DFT results

According to r2SCAN meta-GGA, RhScZnO₄ (No. 74) has an avg. on-site spring constant k of Zn of 155 N/m, an avg. on-site spring constant k of Sc of 251 N/m, an avg. on-site spring constant k of Rh of 466 N/m and an avg. on-site spring constant k of O of 221 N/m. At the r2SCAN+U level, Mo₂CaO₄ (No. 227) shows an avg. on-site spring constant k of Ca of 154 N/m, an avg. on-site spring constant k of Mo of 338 N/m and an avg. on-site spring constant k of O of 188 N/m.